r2SCAN predicts that ordered Hf$_{0.5}$Ti$_{0.5}$Ta$_{7}$ [Cmmm] has a calculated fundamental gap including spin–orbit effects of 0.00 eV.
r2SCAN gives TiMoSb4 [Cm] a calculated fundamental gap including spin–orbit effects of 0.00 eV.
r2SCAN gives RuYbGe [P4/nmm] a calculated fundamental gap including spin–orbit effects of 0.00 eV.
r2SCAN predicts that SnCr$_{4}$GeN$_{2}$ [P$\bar{6}$m2] has a calculated fundamental gap including spin–orbit effects of 0.00 eV.
r2SCAN predicts that SnAu$_{8}$Cu$_{2}$ [Cmmm] has a calculated fundamental gap including spin–orbit effects of 0.00 eV.
HSE06 gives InAs3 [R-3m] a calculated fundamental gap including spin–orbit effects of 0.00 eV.
HSE06 gives LaIrAs2 [Cmcm] a calculated fundamental gap including spin–orbit effects of 0.00 eV.
r2SCAN gives SnTaFe$_{2}$ [Fm$\bar{3}$m] a calculated fundamental gap including spin–orbit effects of 0.00 eV.
r2SCAN gives BaAu2Al4 [Pnma] a calculated fundamental gap including spin–orbit effects of 0.00 eV.
HSE06 predicts that SnNa$_{3}$As$_{3}$ [Cm] has a calculated fundamental gap including spin–orbit effects of 0.00 eV.
HSE06 predicts that Pd$_{2}$NiTe$_{6}$ [P$\bar{3}$1m] has a calculated fundamental gap including spin–orbit effects of 0.00 eV.
r2SCAN predicts that Y$_{10}$Ge$_{3}$Te$_{3}$ [P$\bar{6}$2m] has a calculated fundamental gap including spin–orbit effects of 0.00 eV.
r2SCAN gives OsRuBa$_{2}$O$_{6}$ [R$\bar{3}$m] a calculated fundamental gap including spin–orbit effects of 0.00 eV.
HSE06 predicts that Bi$_{2}$BaF$_{11}$ [Ibam] has a calculated fundamental gap including spin–orbit effects of 0.00 eV.
r²SCAN+rVV10 gives La3Au2As4 [C2/m] a calculated fundamental gap including spin–orbit effects of 0.00 eV.
r2SCAN gives AuRhY$_{2}$ [P4/mmm] a calculated fundamental gap including spin–orbit effects of 0.00 eV.
r2SCAN gives RhTi$_{6}$Sb$_{2}$ [P$\bar{6}$2m] a calculated fundamental gap including spin–orbit effects of 0.00 eV.
HSE06 gives PtLaAs [I4$_{1}$md] a calculated fundamental gap including spin–orbit effects of 0.00 eV.
HSE06 gives LiAgSn2S4 [Fmm2] a calculated fundamental gap including spin–orbit effects of 0.00 eV.
r2SCAN predicts that Rh$_{3}$Ta$_{2}$Ti [Cmmm] has a calculated fundamental gap including spin–orbit effects of 0.00 eV.
r2SCAN predicts that Hf4CuZn3 [P4/mmm] has a calculated fundamental gap including spin–orbit effects of 0.00 eV.
r2SCAN gives Sc4Ru3Au [P4/mmm] a calculated fundamental gap including spin–orbit effects of 0.00 eV.
r2SCAN gives TmSnGe [Cmcm] (remark: 4f levels left out) a calculated fundamental gap including spin–orbit effects of 0.00 eV.
HSE06 predicts that Sn$_{2}$Ba$_{4}$O [P2$_{1}$/m] has a calculated fundamental gap including spin–orbit effects of 0.00 eV.